crystal; symmetry; theory; calculated energy gap [eV]
titanium nitride bromide (TiNBr); Pca2₁; HSE06+D3; 2.80